DFT results

Dy12TiSi11O41 in Cm, (310) surface | DFT-r2SCAN | specific surface energy: 1.18 J/m^2
ZnSbSe₂S in P3̄m1, No. 164 | r²SCAN+rVV10 | V/N: 24.3 Å3/atom
Ba₇Ga₂Bi in Cmc2₁, No. 36 | r²SCAN+rVV10 | V/N: 46.3 Å3/atom
cementite-type Pd₃Si | DFT-PBEsol | net magnetic moment μ: 0.00 μB per atom
TlBaZr2O6 in Fm-3m | DFT-r2SCAN | net magnetic moment μ: 0.00 μB per atom
Mo₃B₄ in Immm, No. 71 | DFT-r2SCAN | compression modulus: 322 GPa
La₆MoSb₂ (101̄0) in P6̄2m, No. 189 | DFT-r2SCAN | specific surface energy: 0.73 J/m^2
Fe₇Ga₃ in C2/m, No. 12 | DFT-r2SCAN | compression modulus: 152 GPa
AgCuZnSnO4 in I-4 | r²SCAN+rVV10 | V/N: 13.7 Å3/atom
Ba₆Ti₃Te₂O₁₈ in Immm, No. 71 | DFT-r2SCAN | V/N: 14.0 Å3/atom
iron(II) telluride in Cmc2₁, No. 36 | r²SCAN+rVV10 | net magnetic moment μ: 0.00 μB per atom
indium β-alumina (InAl₁₁O₁₇), (0001) surface | DFT-r2SCAN | E_vac − E_VBM: 5.87 eV
ZnBeSi₂N₄ in Pc, No. 7 | DFT-r2SCAN | elastic shear modulus: 150 GPa | elastic modulus: 368 GPa
Li3CuF6 in Ia-3 | r²SCAN+U | V/N: 9.9 Å3/atom
KMg₃AlGe₃O₁₀(OH)F in P1, No. 1 | DFT-r2SCAN | E_form: -2.45 eV atom⁻¹
RaNbO₃ (111) in Pm3̄m, No. 221 | r²SCAN+rVV10 | specific surface energy: 1.67 J/m^2
Tl2TiO5 in C2/c | DFT-HSE06 | theoretical smallest direct gap: 2.38 eV | theoretical band-gap energy (incl. SOC): 2.32 eV
Ba10(AsO4)6(O2) in P-3 | DFT-HSE06 | theoretical smallest direct gap: 4.05 eV
Ba₅PtAuAl₁₈ in Cm, No. 8 | DFT-r2SCAN | density: 4.49 g/cm³ | decomposition energy ΔE_d (compound minus competing phases): 18 meV/atom | atomization energy per atom: 3.76 eV atom⁻¹ | Fermi-level density of states: 0.34 per eV per atom
BaSc₄GeN₃ in Cmcm, No. 63 | DFT-r2SCAN | E_form: -1.64 eV atom⁻¹
SrMg2As2 in P-3m1 | r²SCAN+rVV10 | compression modulus: 54 GPa
PbLaMgTaO₆ in R3, No. 146 | an optimally tuned hybrid (PBE-based, with a spin-orbit correction) | theoretical lowest direct band gap minus fundamental band gap from the optimally tuned hybrid: 0.06 eV
PtGeSb in P213 | DFT-r2SCAN | theoretical band gap: 0.00 eV
K₂Pb₂O₃ in I2₁3, No. 199 | DFT-HSE06 | E_form: -1.23 eV atom⁻¹